r²SCAN shifted to the HSE06 gap predicts that Rb₂GdGaSi₄O₁₂ [C2/c, No. 15] has an index of refraction at 17° to the a-axis for a wavelength of 589 nm of 1.59, an index of refraction along b at a wavelength of 589 nm of 1.60 and a principal refractive index at 589 nm (axis inclined 50° to c) of 1.60.
r²SCAN+U+rVV10 shifted to the HSE06 gap gives Cs₂MoBr₂Cl₄ [I4/mmm, No. 139] a refractive index perpendicular to the c axis at 589 nm of 2.06 and a n (E ∥ c, λ = 589 nm) of 2.00.
r²SCAN shifted to the HSE06 gap predicts that Cs₂Sr(SeO₃)₂ [R3̄m, No. 166] has a refractive index perpendicular to the c axis at 589 nm of 1.79 and a n (E ∥ c, λ = 589 nm) of 1.67.
r²SCAN+rVV10 shifted to the HSE06 gap gives Ca₃AsP [C2/c, No. 15] an index of refraction at 47° to the a-axis for a wavelength of 589 nm of 3.14, a principal refractive index at 589 nm (axis inclined 42° to c) of 3.25 and an index of refraction along b at a wavelength of 589 nm of 3.26.
r²SCAN shifted to the HSE06 gap predicts that WO₃ [Pbcm, No. 57] has an index of refraction along a at a wavelength of 589 nm of 2.28, an index of refraction along b at a wavelength of 589 nm of 2.32 and a n (E ∥ c, λ = 589 nm) of 2.45. Measurements on WO3 (P21/c) find a refractive index of 2.3 and a refractive index of 2.5 (single crystal, 298 K, mean of principal indices, modified Chaulnes method).
r²SCAN+rVV10 shifted to the HSE06 gap gives K₃LiMg₂Cl₈ [P3̄m1, No. 164] a refractive index perpendicular to the c axis at 589 nm of 1.60 and a n (E ∥ c, λ = 589 nm) of 1.62.
r²SCAN shifted to the HSE06 gap predicts that Li₅Ca₉(BO₃)₇F₂ [P1, No. 1] has a refractive index at 589 nm nearly normal to the bc plane of 1.61, a principal refractive index at 589 nm (17° from b) of 1.66 and a principal refractive index at 589 nm (axis inclined 47° to c) of 1.66.
r²SCAN+rVV10 shifted to the HSE06 gap predicts that Ag2MgSnSe4 [I-42m] has a refractive index perpendicular to the c axis at 589 nm of 2.76 and a n (E ∥ c, λ = 589 nm) of 3.04.
r²SCAN+rVV10 shifted to the HSE06 gap gives AuSH [Aem2, No. 39] an index of refraction along a at a wavelength of 589 nm of 2.45, an index of refraction along b at a wavelength of 589 nm of 2.61 and a n (E ∥ c, λ = 589 nm) of 2.99.
r²SCAN+rVV10 shifted to the HSE06 gap gives MgAl₂Te₂Se₂ [P1, No. 1] an index of refraction at 20° to the a-axis for a wavelength of 589 nm of 2.53, a principal refractive index at 589 nm (13° from b) of 2.57 and a principal refractive index at 589 nm (axis inclined 47° to c) of 2.59.
r²SCAN+U shifted to the HSE06 gap predicts that Fe₃V(PO₄)₄ [Pm, No. 6] has an index of refraction along b at a wavelength of 589 nm of 1.91, an index of refraction at 14° to the a-axis for a wavelength of 589 nm of 1.94 and a principal refractive index at 589 nm (axis inclined 14° to c) of 1.95.
r²SCAN shifted to the HSE06 gap gives Na₂SrZn₂O₄ [C2/m, No. 12] an index of refraction at 20° to the a-axis for a wavelength of 589 nm of 1.76, an index of refraction along b at a wavelength of 589 nm of 1.80 and a principal refractive index at 589 nm (axis inclined 56° to c) of 1.90.
r²SCAN+rVV10 shifted to the HSE06 gap gives C10H12CuN8S2 [P21/c] a principal refractive index at 589 nm (axis inclined 51° to c) of 1.65, an index of refraction along b at a wavelength of 589 nm of 1.74 and an index of refraction at 33° to the a-axis for a wavelength of 589 nm of 2.00.
r²SCAN+rVV10 shifted to the HSE06 gap predicts that DyErGeCl2 [P3m1] has a refractive index perpendicular to the c axis at 589 nm of 2.21 and a n (E ∥ c, λ = 589 nm) of 3.15.
r²SCAN shifted to the HSE06 gap predicts that K2AuO2 [I4/mmm] has a refractive index perpendicular to the c axis at 589 nm of 1.38 and a n (E ∥ c, λ = 589 nm) of 2.28.
r²SCAN+U shifted to the HSE06 gap predicts that Ba₂YWO₆ [C2/m, No. 12] has a RI at 589 nm (close to the ab-plane normal) of 2.25, an index of refraction at 4° to the a-axis for a wavelength of 589 nm of 2.32 and an index of refraction along b at a wavelength of 589 nm of 2.33.